First-principles data

[optB88-vdW//rev-vdW-DF2] surface reaction N2H4* + O* ⟶ NH2NH* + OH* on the W(110) slab (remark: not checked against measurements): reaction energy (each species adsorbed separately) = -0.03 eV
[RPBE//rev-vdW-DF2] dissociation of MoO(OH)* into MoO* and OH* on Mo/N-terminated β-Mo2N(001) (remark: this method puts whole depositions too far uphill): reaction energy (each species adsorbed separately) = 1.39 eV
[RPBE//rev-vdW-DF2] the reaction AlH(CH3)2Br* → Al(CH3)2Br* + H* on Al-terminated Al3Ta(110) (remark: this method puts whole depositions too far uphill): reaction energy (each species adsorbed separately) = 0.28 eV
[r²SCAN+rVV10] clean (0001) surface of ruthenium, reaction HfCl4 → HfCl4* (between the inhibitors) at a full inhibitor layer of butanal (bound by butanal → C4H7O* + ½ H2; 3.8 per nm²), 1.57 nm² surface unit cell (remark: not checked against measurements; the inhibitors move aside, over an unknown barrier): reaction energy (from the separated reactants to the adsorbed products) = -2.63 eV
[r²SCAN+rVV10//rev-vdW-DF2] surface decomposition of SiIN(CH3)2* to SiN(CH3)2* + I* on the Si termination of tetragonal-phase MoSi2(112) (remark: not checked against measurements): reaction energy (each species adsorbed separately) = 0.01 eV
[r²SCAN+rVV10] H-containing amorphous SiBCN (8 at.% H, simulated as Si28B24N54C8H10), reaction Si-N + H2 → Si-H + H-N of one molecule with one Si-N bond, at one 1.9 Å bond picked for a low product, with the attacked Si bonded to 3 N and 1 C, and the leaving N to 1 B and 2 Si at angles of 103° and 154° to the bond (remark: this method missed its lab check on reaction energies; the glass is a bond-switching model; other bonds change too; this glass's gap and easiest reactions may be those of defects): reaction energy (from the free gas and the empty glass, negative if favourable) = -1.77 eV
[optB88-vdW//r²SCAN+rVV10] clean (0001) surface of cobalt, reaction MoOF4 → MoF4* + O*, 0.84 nm² surface unit cell (remark: not checked against measurements; a structure isn't fully relaxed): reaction energy (from the separated reactants to the adsorbed products) = -1.23 eV
[RPBE//rev-vdW-DF2] the reaction Ir(acac)2* + H* → Ir(acac)* + Hacac* on Ir(111), Hacac: acetylacetone (enol), acac: acetylacetonate (remark: this method puts whole depositions too far uphill): reaction energy (each species adsorbed separately) = -0.24 eV
[RPBE//rev-vdW-DF2] the reaction Al(acac)* → Al* + acac* on Al/Co-terminated CoAl(110), acac: acetylacetonate (remark: this method puts whole depositions too far uphill): reaction energy (each species adsorbed separately) = 2.06 eV
[ωB97M-V//r²SCAN+rVV10] β2(2×4) GaAs (001) slab with an otherwise bare surface, reaction Cl* + H* → HCl(g) (recombinative desorption) at a threefold atom at the trench's edge and the dimer atom that it bears (Ga-Cl and As-H), surface cell area 2.55 nm² (remark: not checked against measurements): reaction energy (to the separated products) = 1.49 eV, reaction energy (to the adsorbed products, before desorption) = 1.14 eV, desorption energy of the gaseous product = 0.35 eV
[rev-vdW-DF2] COH* → OH* + C* on Cu(111) (remark: not checked against measurements): reaction energy (each species adsorbed separately) = 0.98 eV
[rev-vdW-DF2//r²SCAN+rVV10] clean surface of amorphous HfO2, ligand transfer O* + TiF4 → O-TiF3* + F*, which hands F to a top Hf atom (originally bonded to 5 O), surface unit cell of 1.19 nm² (remark: not checked against measurements; one patch of a glass that a learned potential made): reaction energy (from the separated reactants to the product) = -1.92 eV, reaction energy (from the separated reactants to the product, at the best site found) = -3.04 eV